Computed values

formula & case & theory & remark & quadrupole coupling C_Q of ¹⁷O [MHz] \\
\hline
InGaZnO$_{4}$ with an amorphous structure & O atom (bonded to 2 In and 1 Ga; 3.89 Å from the defect) at an O vacancy (charge +2; the missing O was bonded to 1 Ga and 2 Zn; nearest metals Zn at 2.2 Å, Ga at 2.5 Å, Zn at 2.8 Å, Ga at 3.1 Å and Ga at 3.5 Å) & HSE06 on r2SCAN geometries & such values missed their lab check; a learned potential made the glass & -4.93 \\